DFT results

cubic yttria, vacancy-silicon pair (Vac<sub>O</sub>–Si<sub>Y</sub>), ground-state configuration in each charge state | HSE (remark: not checked against measurements) | (3+/2+) level relative to the valence band maximum 3.37 eV